| Compound | Space group | System | Theory | Remark | Result |
|---|---|---|---|---|---|
| Ti(NMe2)4 adsorbed on bare Cu2O(111) | - | molecular adsorption, coverage 0.81 nm⁻² | r²SCAN+rVV10 | not checked against measurements; partly dissociated, with a bond stretched by over 18% | adsorption energy, defined as E(adsorbate/surface) − E(surface) − E(free adsorbate) -3.41 eV |
| missing O atom with N added, near the boundary of amorphous Al₂O₃ on amorphous InGa₃Zn₂O₈ | - | 1.1 Å from interface 1 on the amorphous InGa₃Zn₂O₈ side | HISS | one site in one model; shallow levels aren't counted; the passivant doesn't stay bonded at the defect; includes a wider rearrangement of the stack; a more oxidized form may be more stable; its depth differs with its charge | stable defect charge at E_F − E_V = 0, with E_V that of a-InGa₃Zn₂O₈ 5 e |
| clean Pd(111) | - | ordered monolayer of the phosphonic acid C12H27O3P (R-PO(OH)2 → RPO3H* + ½ H2, R = dodecyl), packing density 4.36 molecules/nm², 2 per supercell | r²SCAN+rVV10 on rev-vdW-DF2 geometries | not checked against measurements; r2SCAN+rVV10's magnetism here may be an artefact; without spin, though the layer may be magnetic | per-molecule reaction energy ΔE_r (from the uncoated surface and gaseous reactant, ΔE_r < 0 favorable) -2.14 eV |
| amorphous-phase TiO₂ | - | reaction Ti-O + CH3OH → Ti-OCH3 + H-O of one molecule with one Ti-O bond, local geometry of one site selected for a low transition state: Ti–O 1.84 Å, Ti–O–Ti 101°, 6 O nearest neighbours at the attacked Ti, 2 Ti at the leaving O | r²SCAN+rVV10 | not checked against measurements; a learned potential made the glass; other bonds change too; the search is unsure in glasses with a metal; includes a lasting rearrangement of the glass | energy of the molecular precursor state relative to the gas-phase molecule plus the empty glass -0.11 eV |
| 2×1-reconstructed Ge(001), otherwise H-terminated | - | reaction SiHCl3(g) → SiHCl2* + Cl* (dissociative adsorption; SiHCl2 goes to the Ge atom and Cl to the B atom) at the two atoms of one dimer (bare Ge and bare B), 2.56 nm² simulation cell | transition-state theory on rev-vdW-DF2//r²SCAN+rVV10 | r2SCAN+rVV10 missed its lab check on barriers | log10 of the rate in s⁻¹ per unoccupied site for gas-phase reactant at 1 Torr crossing the barrier at 300 °C -0.1; log10 of the rate in s⁻¹ per unoccupied site for gas-phase reactant at 1 Torr crossing the barrier at 400 °C 0.0; log10 of the rate in s⁻¹ per unoccupied site for gas-phase reactant at 1 Torr crossing the barrier at 500 °C 0.2; log10 of the rate constant in s⁻¹ from the adsorbed state at 300 °C 8.3; log10 of the rate constant in s⁻¹ from the adsorbed state at 400 °C 8.8; log10 of the rate constant in s⁻¹ from the adsorbed state at 500 °C 9.2 |
| ordered Hf₀.₅Zr₀.₅O₂ | Pc, #7 | W_Hf–La_Zr pair, chemically ordered alloy, most stable configuration at every charge state | HSE | not checked against measurements | charge-state transition level (+1/0) referenced to the VBM 3.20 eV; shift per unit pressure of the (+1/0) defect level measured from the valence band edge, E_T − E_V -5 meV/GPa; shift per unit pressure of the (+1/0) trap depth measured from the conduction band edge, E_C − E_T 16 meV/GPa |
| H_i near the a-Al₂O₃/bixbyite In₂O₃(001) interface | - | depth of 0.6 Å in amorphous Al₂O₃ from interface 2, 1 O neighbor(s) in charge state +1, 2 Al neighbor(s) in charge state -1 | TASK | one site in one model; one charge is only metastable; its depth differs with its charge; the same calculation in HSE06 missed its lab check | ε(+1/-1) − E_VBM of bixbyite In₂O₃ 3.42 eV |
| hydroxylated β-Ga₂O₃(010) surface (5.8 terminal OH nm⁻², 5.8 bridging OH nm⁻²) | - | reaction O-H* + Ga(NMe2)3 → O-Ga(NMe2)2* + HNMe2 (first ligand exchange), 1.37 nm² simulation cell | r²SCAN+rVV10 | the saddle covers only a later part of the step | Bader atomic charge Q(H) of the reacting atom in the transition-state structure 0.43 e; Bader atomic charge Q(Ga) of the reacting atom in the transition-state structure 1.81 e; Bader atomic charge Q(N) of the reacting atom in the transition-state structure -1.12 e |